[EV93] K2SnGeTe4 (#42): conduction-band effective mass = 0.20 m_0
[r2SCAN meta-GGA] RbNaSn2Cl6 (#146): conduction-band effective mass = 0.95 m_0
[DFT-LDA] Bi2ZrO5 (#36) (remark: doubtful): conduction-band effective mass = 0.68 m_0
[HSE03] NbVO5 (#40): conduction-band effective mass = 0.79 m_0
[AM05+U] CdZn3S2Se2 (#160): conduction-band effective mass = 0.13 m_0
[DFT (PBEsol)] CaMgS2 (#63): conduction-band effective mass = 0.56 m_0
[DFT (PBEsol)] Ru4As6BiP (Cm): conduction-band effective mass = 0.78 m_0
[r²SCAN+D3(BJ)-ATM] In2Ga3As4Sb (Cm): conduction-band effective mass = 0.03 m_0
[r2SCAN meta-GGA] GaAl2BAs4 (#160): conduction-band effective mass = 0.12 m_0
[r2SCAN meta-GGA] AcSBr (#129): conduction-band effective mass = 0.63 m_0
[GLLB-SC] Cd3ZnSe2Te2 (#156): conduction-band effective mass = 0.09 m_0
[rMGGAC] NaAgGa2O4 (#166), SL with (m, n) = (1, 1): conduction-band effective mass = 0.39 m_0
[r2SCAN meta-GGA] Ga3AlP3N (Pm): conduction-band effective mass = 0.20 m_0
[rVV10] SbAs3O2S4 (#8): conduction-band effective mass = 0.49 m_0
[HSE06 hybrid DFT] AgLi4NBr2 (#166): conduction-band effective mass = 0.31 m_0
[r²SCAN+D3(BJ)] Sb2SO6 (#15) (remark: doubtful): conduction-band effective mass = 0.86 m_0